Calculated properties

According to r2SCAN, C5Ca4FeNi2 [C2/m] (-3% biaxial strain in the (001) plane) (remark: not the ground state) has a magnetization M of 0.16 μ_B/atom.
According to HSE06, PuRhGa [P-62m] (remark: not the ground state) has a magnetization M of 1.76 μ_B/atom.